First-principles data

LAK on r²SCAN geometries predicts that an O atom (bonded to 1 In, 1 Ga and 2 Zn; 3.84 Å from the defect) at an O vacancy holding two H (charge +2; as one H on metal and a hydroxyl; the missing O was bonded to 4 In; nearest metals In at 2.0 Å, In at 2.2 Å, In at 2.3 Å, In at 2.5 Å and Ga at 3.5 Å) in non-crystalline In–Ga–Zn oxide with [In]:[Ga]:[Zn] = 3:1:2 (remark: such values missed their lab check; a learned potential made the glass; includes a lasting rearrangement of the glass) has a quadrupole coupling C_Q of ¹⁷O of 2.95 MHz.

r²SCAN+rVV10 gives Ba-doped, O-deficient tetragonal ZrO2 (P42/nmc) with Ba on 3.12% of cation sites and compensating vacancies on 1.56% of O sites (epitaxially strained to the (001) plane of the polar phase at -3% biaxial strain, in its own lowest-energy orientation, single Zr31BaO63 SQS) (remark: this method missed its lab check; functionals disagree widely) a mean static permittivity (at fixed strain) of 46.7, a static permittivity normal to the film (at fixed strain, with its fourfold axis along the film's normal) of 20.3, a lowest principal static permittivity (at fixed strain) of 20.2, a middle principal static permittivity (at fixed strain) of 54.6 and a highest principal static permittivity (at fixed strain) of 65.4.

r²SCAN+rVV10 gives the removal of one surface atom as W(g) on W(110) slab, initially bare, with H surface coverage of 14.2 atoms per square nanometre (0.85 nm² supercell) (remark: not checked against measurements; an upper bound) a removal energy (at the easiest site found, with any ligands taken from the surface) of 9.80 eV.

PBEsol gives Pca21-phase Hf0.5Zr0.5O2 doped with 12.5% Y and 6.25% Ge (cation-site basis) and containing 3.12% compensating O vacancies (O-site basis) (mechanically free, single Hf13Zr13Y4Ge2O62 SQS, monodomain, long axis as 1, polarization as 3, sign of P taken from the fluorite reference) (remark: not checked against measurements) a piezoelectric constant d31 of -0.2 pm/V, a piezoelectric constant d32 of -1.6 pm/V, a piezoelectric constant d15 of 1.3 pm/V and a piezoelectric constant d24 of 13.5 pm/V.

r2SCAN predicts that an In atom (neighbours O at 2.12, 2.14, 2.20 and 2.25 Å; H at 1.87 Å; nearest metal Zn at 2.98 Å; 1.87 Å from the defect) at an O vacancy holding one H (charge +1; as H on metal; the missing O was bonded to 2 In and 2 Zn; nearest metals In at 2.0 Å, Zn at 2.2 Å, Zn at 2.2 Å, In at 2.6 Å and Zn at 3.2 Å) in amorphous InGaZnO4 (remark: not checked against measurements; a learned potential made the glass; without the cell's charged background, about 0.2 eV higher per unit of positive charge; with the core hole its sign may differ) has an initial-state In 1s binding-energy shift (relative to its element's mean in the defect-free film) of 0.85 eV and an initial-state In 1s binding-energy shift (relative to the same atom without the defect) of 0.40 eV.

HSE06 predicts that a complex of a Ga vacancy and added H near the a-Al2O3/a-InGaZnO4 heterointerface (a-InGaZnO4 side of interface 1, d = 2.2 Å) (remark: one site in one model; a metastable level; the passivant doesn't stay bonded at the defect; includes a wider rearrangement of the stack; an unsure charge correction; its depth differs with its charge; this method missed its lab check) has a transition level above valence band of amorphous InGaZnO4 (-1/-2) of 1.38 eV.

ωB97M-V//ωB97X-D3(BJ) predicts that gaseous Pt(PF3)4 (name: tetrakis(trifluorophosphine)platinum) (remark: not checked against measurements) has a vertical ionization energy of 9.73 eV, an adiabatic ionization energy of 8.60 eV, an adiabatic electron affinity of 0.59 eV and an anion vertical detachment energy of 3.20 eV.

ωB97M-V without VV10//ωB97X-D3(BJ) predicts that gaseous SrI2 (name: strontium diiodide) (remark: not checked against measurements) has a mean static electronic polarizability of 16.3 Å³.